Simulation summary

r2SCAN+rVV10 run on α-cristobalite SiO2(101) with 4.9 single silanols per nm², reaction O-MoCl4* + H2 → O-MoHCl3* + HCl (co-reactant's ligand exchange; following O-H* + MoCl5 → O-MoCl4* + HCl; the grafted Mo is bonded to one O of the surface), 1.63 nm² cell finished: QTAIM (Bader) charge of the reacting Mo atom at the transition state = 2.18 e, QTAIM (Bader) charge of the reacting Cl atom at the transition state = -0.43 e
HISS run on InGaZnO4 (P2/m), Al on Ga's site next to a vacancy of O, with its cations ordered, on the O site with 1 Ga + 3 In neighbours at a mean 2.15 Å, net spin 1 μB at charge +1 and 0 μB at charge 0, in a metastable form at charge 0 (remark: one charge is never the lowest (negative U); the pair isn't bound at some charges; such values missed their lab check) finished: emission bandwidth at 0 K for hole capture by a center of charge 0 = 0.47 eV
RPBE on rescaled rev-vdW-DF2 geometries run on F at a subsurface interstitial site of Si-terminated CoSi2(111), weakest-bound F at 10.1 atoms/nm² (5/cell), most stable site at 2.58–5.16 Å depth, others still adsorbed (remark: the same calculation in rev-vdW-DF2 missed its lab check on pure metals; the thin clean slab is slightly more stable with its upper planes slid) finished: energy relative to the F adatom = 3.65 eV
ωB97X-D3(BJ) run on gaseous CrI⁺, quintet, cation of: chromium monoiodide finished: zero-point energy = 0.017 eV, vibrational frequency (harmonic) = 271 1/cm